Simulation summary

SiH3Cl-adsorbed hydroxylated α-Al2O3 (0001) surface, 15.3 bridging OH groups/nm² (0.73 intact molecules per nm²) was studied in RPBE-D3//r²SCAN+rVV10 (remark: not checked against measurements), where its adsorption energy E_ads (negative = exothermic) equals -0.47 eV. Hf(OMe)4 adsorbed on diamond(100)-(2×1), with one H on each dimer atom (0.99 intact molecules per nm²) was studied in rev-vdW-DF2//r²SCAN+rVV10 (remark: not checked against measurements; counts from the monomer, though the vapour can be largely dimers), where its adsorption energy E_ads (negative = exothermic) equals -0.45 eV.